Calculated properties

Zr₂TaSi₂ (No. 127), (100) surface plane, 10.2 Å thick film / TM / work function Φ 3.79 eV
MgSn₂As₂ (No. 166), (11-20) surface plane, 8.1 Å thick film / SG4 / electronic density of states near the Fermi level (within about 0.2 eV) 0.168 states/eV per atom
MnFePdNi (No. 156) / WC (remark: doubtful: it includes the strain energy of another functional's geometry) / formation energy per atom 0.06 eV/atom
TiMoAl₄, film, in (001) orientation,, film thickness ca. 12 Å, Miller indices {001} in the underlying tetragonal lattice, Ni substitution at the outermost Ti positions / HSE / work function Φ 4.15 eV
Ti₄AuAsN₂ (No. 187), (11-20) surface plane, 4.6 Å thick film / rev-vdW-DF2 / work function Φ 3.99 eV
In₃AlO₆ (No. 187), (11-20) surface plane, 6.8 Å thick film / r²SCAN / ionisation energy 6.20 eV
Mn₂CuCoSe₄ (No. 111) / MACE-MPA-0 (machine-learned potential) / formation energy per atom -0.32 eV/atom
Ba₃InSb₂O₉ (No. 164) / r2SCAN+D3(BJ) / electronic density of states near the Fermi level (within about 0.4 eV) 0.052 states/eV per atom
PtNi₃ (No. 65), neutral antisite Ni on the Pt sublattice, supercell size: 32 atoms, chemical potential limit: Ni-rich / GGA-PBEsol / formation energy 0.11 eV
hP12-tungsten diboride (No. 194), Ga dopant on a W site, 1-in-16 replacement / r²SCAN / electronic density of states near the Fermi level (within about 0.4 eV) 0.261 states/eV per atom
V₂Pt (No. 139), (001) surface plane, 11.8 Å thick film / MEAM (force field) / surface energy γ 2.41 J/m²
hexagonal molybdenum ditelluride, Ir dopant on a Mo site, 1-in-8 replacement / DFT-LDA / computed occupied-unoccupied gap 0.000 eV